DFT results

crystal	case	functional	remark	result
clean W(110)	reaction OMe* + H* → MeOH (ligand's removal by adsorbed hydrogen; following MeOH → OMe* + H*), 1.13 nm² supercell	r²SCAN+rVV10	-	transition-state interatomic distance of the H–O bond made in the reaction 1.17 Å; length of the shortest of 3 scissile H–W bonds in the TS geometry 2.31 Å; length of the longest of 3 scissile H–W bonds in the TS geometry 4.28 Å; length of the shortest of 3 scissile O–W bonds in the TS geometry 2.26 Å; length of the longest of 3 scissile O–W bonds in the TS geometry 3.52 Å; lower bound on the magnitude of the imaginary frequency at the transition state 1113 cm-1
amorphous HfO2 with 6.7 OH per nm²	reaction O-H* + SiPh(OMe)3 → O-SiPh(OMe)2* + MeOH (SiPh(OMe)3 = trimethoxy(phenyl)silane), 1.19 nm² cell	r²SCAN+rVV10	one patch of a glass that a learned potential made; the saddle covers only part of the step	d$_{TS}$(H–O) of the bond formed in the reaction 1.21 Å; d$_{TS}$(Si–O) of the bond formed in the reaction 1.69 Å; d$_{TS}$(O–H) of the bond cleaved in the reaction 1.21 Å; d$_{TS}$(Si–O) of the bond cleaved in the reaction 1.86 Å; lower bound on ν$_{imag}$ of the transition state 403 cm-1; zero-point energy correction to the transition-state energy relative to the separated reactants -0.03 eV
low-cristobalite SiO$_{2}$(101) carrying 4.9 surface-bound NH$_{2}$ species per nm²	reaction N-H* + RuO4 → N-RuO3(OH)*, surface cell area 1.63 nm²	r²SCAN+rVV10	the slab has a lower form; the surface is metastable, as it has a lower form	d$_{TS}$(H–O) of the bond formed in the reaction 1.12 Å; d$_{TS}$(Ru–N) of the bond formed in the reaction 2.24 Å; d$_{TS}$(N–H) of the bond cleaved in the reaction 1.40 Å; lower bound on ν$_{imag}$ of the transition state 917 cm-1; zero-point energy correction to the transition-state energy relative to the separated reactants -0.08 eV
hydroxylated α-Al2O3(0001), with 15.3 bridging OH per nm²	reaction O-H* + Al(OiPr)3 → O-Al(OiPr)2* + iPrOH (first ligand exchange), 1.37 nm² cell	r²SCAN+rVV10	-	transition-state interatomic distance of the H–O bond made in the reaction 1.74 Å; transition-state interatomic distance of the Al–O bond made in the reaction 1.79 Å; TS bond length of the O–H bond that is cleaved 0.99 Å; TS bond length of the Al–O bond that is cleaved 1.75 Å; lower bound on the magnitude of the imaginary frequency at the transition state 922 cm-1